First-principles data

YSc5InN7 in Cm, neutral Y-on-Sc antisite (site 3 of 5), 28-atom cell, from the pure elements by r2SCAN+D3(BJ)-ATM → formation energy 0.71 eV
La₂BiTe in I4₁/amd, tetragonal, neutral Bi-on-Te antisite defect, 32-site supercell, all Δμ = 0 relative to the elemental phases by r2SCAN meta-GGA → formation energy 1.03 eV
LaAg₂O₄ in I4₁/a, tetragonal, neutral La vacancy, 28-site supercell, all Δμ = 0 relative to the elemental phases by r2SCAN meta-GGA → formation energy 10.96 eV
ScFeCo₂C in P4/mmm, tetragonal, neutral C vacancy, 30-site supercell, all Δμ = 0 relative to the elemental phases by PET-OMat-S (machine-learned potential) → formation energy 1.28 eV
Mn₃PtN in P4̄m2, tetragonal, neutral Pt-on-Mn antisite defect (site 2 of 2), 40-site supercell, all Δμ = 0 relative to the elemental phases by N12 (remark: doubtful: it includes the strain energy of another functional's geometry) → formation energy 0.48 eV
NbV₄In in F4̄3m, cubic, neutral In vacancy, 24-site supercell, all Δμ = 0 relative to the elemental phases by r2SCAN-L → formation energy 4.22 eV
Ga₈P₅Sb₃ in R3, rhombohedral, neutral P vacancy (site 2 of 3), 32-site supercell, all Δμ = 0 relative to the elemental phases by PET-MAD-S 1.6 (machine-learned potential) → formation energy 1.71 eV
HfNb₂WN₄ in P6̄m2, hexagonal, neutral N self-interstitial, 32-site supercell, all Δμ = 0 relative to the elemental phases by LAK (remark: doubtful: it includes the strain energy of another functional's geometry) → formation energy 3.19 eV
Pd₂AgCuIn in R3m, rhombohedral, neutral Ag vacancy, 35-site supercell, all Δμ = 0 relative to the elemental phases by r2SCAN meta-GGA → formation energy 1.32 eV
InGa2As3 in P1, neutral As vacancy (site 3 of 4), 36-atom cell, from the pure elements by r2SCAN meta-GGA (remark: doubtful) → formation energy 3.19 eV
antimony sulfobromide (SbSBr) in Pnma, orthorhombic, neutral Sb-on-S antisite defect, 24-site supercell, all Δμ = 0 relative to the elemental phases by rVV10 → formation energy 1.96 eV
GaAl₇P₇As in Cm, monoclinic, neutral Li interstitial defect, 32-site supercell, all Δμ = 0 relative to the elemental phases by HSE06 hybrid DFT (remark: doubtful: it includes the strain energy of another functional's geometry) → formation energy 0.60 eV
FePt₃Ni₁₂ in I4/mmm, tetragonal, neutral Pt vacancy (site 2 of 2), 32-site supercell, all Δμ = 0 relative to the elemental phases by MACE-MPA-0 (machine-learned potential) → formation energy 1.84 eV
Lu₂ScAlO₆ in R3, rhombohedral, neutral Lu vacancy (site 1 of 2), 40-site supercell, all Δμ = 0 relative to the elemental phases by mBEEF (remark: doubtful: it includes the strain energy of another functional's geometry) → formation energy 13.91 eV
Ca₃N in P6₃/mcm, hexagonal, neutral H interstitial defect, 24-site supercell, μ_Ca at the Ca-rich limit by HSE06 hybrid DFT (remark: doubtful: it includes the strain energy of another functional's geometry) → formation energy -0.64 eV
Na₂Li₂HfO₄ in C2/m, monoclinic, neutral O vacancy (4-fold site), 27-site supercell, all Δμ = 0 relative to the elemental phases by vdW-DF-cx (remark: doubtful: it includes the strain energy of another functional's geometry) → formation energy 6.59 eV
Na2CdMnCl6 in R3, neutral Mn interstitial, 30-atom cell, from the pure elements by PET-OMat-S (machine-learned potential) → formation energy 1.59 eV
Pd₆AuAg in P4/mmm, tetragonal, neutral Ag-on-Au antisite defect, 32-site supercell, all Δμ = 0 relative to the elemental phases by GGA-PBEsol → formation energy 0.12 eV
SrZnGa2Sn in Imm2, neutral Ga vacancy (5-fold site), 25-atom cell, from the pure elements by HSE06 hybrid DFT (remark: doubtful: it includes the strain energy of another functional's geometry) → formation energy 1.08 eV
Pb₄S₂SeTe in R3̄m, rhombohedral, neutral Pb-on-Te antisite defect, 32-site supercell, all Δμ = 0 relative to the elemental phases by GGA-PBEsol → formation energy 2.31 eV
CaYPd6 in P4/mmm, neutral Ca vacancy, 32-atom cell, from the pure elements by r2SCAN meta-GGA → formation energy 3.81 eV
ZrIn₂Ga in P4/mmm, tetragonal, neutral In vacancy, 32-site supercell, all Δμ = 0 relative to the elemental phases by HSE06 hybrid DFT (remark: doubtful: it includes the strain energy of another functional's geometry) → formation energy 0.71 eV
Sn₃GeS₂Se₆ in P3m1, trigonal, neutral Se vacancy (site 6 of 6), 36-site supercell, all Δμ = 0 relative to the elemental phases by rev-vdW-DF2 → formation energy 0.25 eV
CaLaCuSSe₂ in Cmcm, orthorhombic, neutral Cu vacancy, 36-site supercell, all Δμ = 0 relative to the elemental phases by GGA-PBEsol → formation energy 1.09 eV